crystal & space group & functional & remark & magnetic moment [Bohr magnetons per atom] \\
\hline
WTi2O7 & C2/m, no. 12 & r2SCAN+U & - & 0.00 \\
dipotassium sulfide & Amm2, no. 38 & r2SCAN+rVV10 & - & 0.00 \\
Mg6Cu7 & R-3m & r2SCAN & - & 0.00 \\
IrCo3 & P2/c, no. 13 & r2SCAN & - & 1.49 \\
RuGa15ON15 & Cm, no. 8 & r2SCAN & - & 0.00 \\
Os4Ta3Li & I4/mmm, no. 139 & r2SCAN & - & 0.00 \\
GaZn2Pt & P63/mmc, no. 194 & r2SCAN+rVV10 & - & 0.00 \\
Al3VO6 & P2/c & r2SCAN+U & - & 0.00 \\
Cu12Cd6ThGe5Te24 & C2 & HSEsol & - & 0.00 \\
IrSbSi22O48 & C2/m, no. 12 & r2SCAN0 & - & 0.00 \\
Mo6AcSe8 & R-3, no. 148 & r2SCAN & the magnetic order is undecided & 0.06 \\
Ta3Hf5Sc2C10 & R-3m, no. 166 & r2SCAN & - & 0.00 \\